Simulation summary

4H-SiC (space group P63mc), Ti on Si's site next to interstitial C, 4H polytype, charge 0, Cs symmetry, local vibrational mode: the highest of 3, mainly a stretch of C-C; r2SCAN meta-GGA; harmonic vibrational frequency shift on substituting ¹³C for the defect's ¹²C -34.3 1/cm; harmonic isotopic shift Δν relative to ¹²C on ¹³C labeling of a single site 1.34 Å from the C of the defect -24.5 1/cm
pristine RuAl(110), C atom (bonded to O and Co) of intact adsorbed Co(CO)3(NO), adsorbed at an areal density of 1.00/nm²; r2SCAN ΔSCF on r2SCAN+rVV10 geometries (remark: not checked against measurements; at best metastable, as a reacted form is lower); C 1s CLS with the bare substrate's work function added, vs. gaseous Co(CO)3(NO) (C site bonded to O and Co) -3.28 eV; initial-state part of the C 1s shift (relative to C bonded to O and Co in gaseous Co(CO)3(NO), after adding the adsorbate-free surface's work function) -0.61 eV; final-state (screening) part of the C 1s shift (relative to C bonded to O and Co in gaseous Co(CO)3(NO), after adding the adsorbate-free surface's work function) -2.67 eV